HfO2: polar orthorhombic HfO2 with 1 H added, in charge state +1, structure bc008b was studied in PBEsol, where its E − E_initial equals -0.85 eV. Within PBEsol, Si: silicon with 3 Si and 1 H added, in charge state +1, structure 714def is found to have an E − E_initial of 0.00 eV. SiC: 4H-SiC with 3 C added and 1 Si removed, structure ba263c was studied in PBEsol, where its E − E_initial equals 0.86 eV. GaN: GaN with 1 Si added and 2 Ga removed, in charge state −2, structure 03f986 was studied in PBEsol, where its E − E_initial equals -0.60 eV. Within PBEsol, SiO2: α-quartz with 1 O, 1 P and 3 H added, and 1 Si removed, in charge state +1, structure b2ddd7 is found to have an E − E_initial of -1.37 eV. Within PBEsol, Al2O3: α-Al2O3 with 1 C and 2 Ga added, and 1 Al and 1 O removed, in charge state −1, structure 6e70bd is found to have an E − E_initial of 0.61 eV. Within PBEsol, MoSe2: monolayer MoSe2 with 1 Mo, 1 Ti and 1 H added, structure ae6e63 is found to have an E − E_initial of -1.92 eV. Within PBEsol, In2O3: In2O3 with 1 F and 2 H added, structure 4fee1d is found to have an E − E_initial of 0.81 eV.